First-principles data

| Compound | System | Method | Remark | Result |
|---|---|---|---|---|
| Cu₂O(100) slab with 5.6 bridge-bonded OH per nm² (native Cu oxide model) | reaction O-[C3H9Si]* + MoCl5 → O-MoCl4* + [C3H9Si]Cl at a full inhibitor layer of (dimethylamino)trimethylsilane (bound by SiMe3(NMe2) + H* → SiC3H9* + C2H7N; 2.8 per nm²), 1.43 nm² periodic slab model | optB88-vdW//r2SCAN+rVV10 | not checked against measurements; an unconfirmed saddle | transition-state energy relative to the separated reactants 2.10 eV |
| ionization equilibrium [CdF(H₂O)₅]⁺ ⇌ H⁺ + [CdF(OH)(H₂O)₃] + H₂O in aqueous media | - | ωB97M-V/C-PCM//B3LYP-D4 with no outer waters and a literature proton hydration energy | the same calculation in ωB97M-V/SMD missed its lab check; a structure keeps a stray imaginary mode | acidity constant pK_a at 25 °C 9.8 |